Calculated properties

Task: estimate the PET-OMAD-S (machine-learned potential) result for Si5C2Ge3 (space group I-4m2) (+2% biaxial strain in the (001) plane).
Answer: strain-induced change in total energy 7.651 meV per atom and average in-plane stress (tensile positive) 3.641 GPa

Q: What does DFT (PBE) give for nitratine (sodium nitrate) (space group R-3c, rhombohedral) (+1.5% biaxial strain in the (11-20) plane, other dimensions held)?
A: The strain-induced change in total energy is 0.408 meV per atom and the average in-plane stress (tensile positive) is 0.811 GPa.

Task: estimate the rev-vdW-DF2 result for monoclinic CuSb4AlTe8 (space group C2/m, monoclinic) (+2% uniaxial strain along [010]).
Answer: strain-induced change in total energy 1.730 meV per atom and stress along the uniaxial loading direction (positive for tension) 0.918 GPa

Q: What does DFT (LDA) give for In3P2As (space group P3m1) (+2% biaxial strain in the (0001) plane)?
A: The strain-induced change in total energy is 8.245 meV per atom and the average in-plane stress (tensile positive) is 2.665 GPa.

Q: What does DFT (PBE) give for Zn2CdO3 (space group Cmc21) (+3% biaxial strain in the (001) plane, other dimensions held)?
A: The strain-induced change in total energy is 19.12 meV per atom and the average in-plane stress (tensile positive) is 7.016 GPa.

Task: estimate the DFT (LDA) result for trigonal In3Ag7 (space group P3m1, trigonal) (-2.25% biaxial strain in the (0001) plane) (remark: doubtful).
Answer: strain-induced change in total energy 11.49 meV per atom

Task: estimate the DFT (PBEsol) result for Cu3PS2Se2 (space group C2) (+2.25% shear strain between [100] and [010]).
Answer: strain-induced change in total energy 1.340 meV per atom and shear component of the stress tensor 1.042 GPa

Task: estimate the DFT (r2SCAN) result for ScZnAlO4 (space group R3m) (-3.6% biaxial strain in the (0001) plane, other dimensions held).
Answer: strain-induced change in total energy 41.95 meV per atom and average in-plane stress (tensile positive) -18.82 GPa

Task: estimate the DFT (LDA) result for monoclinic Ga2In3As5 (space group Cm, monoclinic) (-1% biaxial strain in the (100) plane).
Answer: strain-induced change in total energy 1.959 meV per atom and average in-plane stress (tensile positive) -1.248 GPa

Q: What does PBE+D3(BJ) give for InGa3Te2Se2 (space group P3m1) (-4.5% biaxial strain in the (0001) plane)?
A: The strain-induced change in total energy is 33.67 meV per atom and the average in-plane stress (tensile positive) is -4.575 GPa.

Q: What does MEAM (force field) give for δ-titanium nitride (+3% biaxial strain in the (110) plane)?
A: The strain-induced change in total energy is 32.38 meV per atom and the average in-plane stress (tensile positive) is 17.17 GPa.

Q: What does MACE-MPA-0 (machine-learned potential) give for rhombohedral NbTaLi2O6 (space group R-3, rhombohedral) (-1.5% biaxial strain in the (0001) plane)?
A: The strain-induced change in total energy is 3.988 meV per atom and the average in-plane stress (tensile positive) is -3.920 GPa.

Q: What does PET-OMat-S (machine-learned potential) give for trigonal TaSiC2 (space group P3m1, trigonal) (+3% biaxial strain in the (0001) plane)?
A: The strain-induced change in total energy is 24.69 meV per atom and the average in-plane stress (tensile positive) is 9.927 GPa.

Q: What does MACE-MPA-0 (machine-learned potential) give for monoclinic NbTaSe5 (space group Cm, monoclinic) (+3% uniaxial strain along [001], other dimensions held)?
A: The strain-induced change in total energy is 1.581 meV per atom and the stress along the uniaxial loading direction (positive for tension) is 0.458 GPa.

Task: estimate the PET-OMAD-S (machine-learned potential) result for defect chalcopyrite zinc thiogallate (space group I-4, tetragonal) (+1% uniaxial strain along [100], other dimensions held).
Answer: strain-induced change in total energy 0.439 meV per atom and stress along the uniaxial loading direction (positive for tension) 0.681 GPa

Task: estimate the optB86b-vdW result for HfPtS4 (space group P2/m) (+1% biaxial strain in the (100) plane).
Answer: strain-induced change in total energy 1.706 meV per atom and average in-plane stress (tensile positive) 1.417 GPa

Q: What does PET-OMAD-S (machine-learned potential) give for orthorhombic AlCuAsBr (space group I212121, orthorhombic) (+1.6% biaxial strain in the (001) plane)?
A: The strain-induced change in total energy is 2.237 meV per atom and the average in-plane stress (tensile positive) is 0.985 GPa.

Task: estimate the PET-OMat-S (machine-learned potential) result for Ba2Pd4PAs3 (space group P4mm) (+2% biaxial strain in the (110) plane).
Answer: strain-induced change in total energy 4.531 meV per atom and average in-plane stress (tensile positive) 1.534 GPa

Task: estimate the MACE-MPA-0 (machine-learned potential) result for trigonal Pd2Co5Ni (space group P3m1, trigonal) (+3% biaxial strain in the (0001) plane, other dimensions held).
Answer: strain-induced change in total energy 28.50 meV per atom and average in-plane stress (tensile positive) 11.41 GPa

Q: What does MACE-MPA-0 (machine-learned potential) give for Na3LiZn2S4 (space group Imm2) (+2.4% uniaxial strain along [100], other dimensions held)?
A: The strain-induced change in total energy is 2.736 meV per atom and the stress along the uniaxial loading direction (positive for tension) is 1.679 GPa.

Task: estimate the DFT (PBEsol) result for rhombohedral AuNaC2N2 (space group R-3, rhombohedral) (-1% biaxial strain in the (0001) plane).
Answer: strain-induced change in total energy 0.499 meV per atom and average in-plane stress (tensile positive) -0.336 GPa

Task: estimate the MACE-MPA-0 (machine-learned potential) result for rhombohedral NbWCSi (space group R3m, rhombohedral) (+2.4% biaxial strain in the (0001) plane).
Answer: strain-induced change in total energy 9.743 meV per atom and average in-plane stress (tensile positive) 4.648 GPa

Q: What does RPBE give for zinc-blende silicon carbide (+2.4% uniaxial strain along [001], other dimensions held)?
A: The strain-induced change in total energy is 6.958 meV per atom and the stress along the uniaxial loading direction (positive for tension) is 8.883 GPa.

Task: estimate the DFT (PBE) result for monoclinic Ti2N2O (space group Cc, monoclinic) (-2.4% biaxial strain in the (001) plane).
Answer: strain-induced change in total energy 17.79 meV per atom and average in-plane stress (tensile positive) -11.21 GPa

Q: What does PET-MAD-S 1.6 (machine-learned potential) give for Si (space group Ia-3) (+3% biaxial strain in the (001) plane, other dimensions held)?
A: The strain-induced change in total energy is 21.01 meV per atom and the average in-plane stress (tensile positive) is 5.750 GPa.

Task: estimate the PET-OMat-S (machine-learned potential) result for rhombohedral Sn3GeSi (space group R3m, rhombohedral) (-3% biaxial strain in the (0001) plane, other dimensions held).
Answer: strain-induced change in total energy 20.38 meV per atom and average in-plane stress (tensile positive) -3.792 GPa

Q: What does PET-OMat-S (machine-learned potential) give for monoclinic Al5CuCo (space group Cm, monoclinic) (+1% biaxial strain in the (010) plane, other dimensions held)?
A: The strain-induced change in total energy is 1.841 meV per atom and the average in-plane stress (tensile positive) is 1.980 GPa.

Q: What does PBEsol+D3 give for trigonal HgCdTe2 (space group P3m1, trigonal) (-1% uniaxial strain along [11-20])?
A: The strain-induced change in total energy is 0.397 meV per atom and the stress along the uniaxial loading direction (positive for tension) is -0.385 GPa.

Task: estimate the SevenNet-l3i5 (machine-learned potential) result for HfZrTi2O8 (space group Pm) (+0.8% biaxial strain in the (001) plane).
Answer: strain-induced change in total energy 0.703 meV per atom and average in-plane stress (tensile positive) 0.738 GPa

Task: estimate the GFN1-xTB (tight binding) result for triclinic Al3Ga3AsP5 (space group P1, triclinic) (+1.5% shear strain between [100] and [001]).
Answer: strain-induced change in total energy 0.701 meV per atom and shear component of the stress tensor 0.692 GPa

Q: What does DFT (PBEsol) give for Mg2Zn2S3Se (space group P3m1) (-1.6% biaxial strain in the (0001) plane)?
A: The strain-induced change in total energy is 4.278 meV per atom and the average in-plane stress (tensile positive) is -1.917 GPa.

Q: What does PBE+D3(BJ) give for trigonal PbGeCS (space group P3m1, trigonal) (-1% biaxial strain in the (0001) plane)?
A: The strain-induced change in total energy is 3.208 meV per atom and the average in-plane stress (tensile positive) is -2.491 GPa.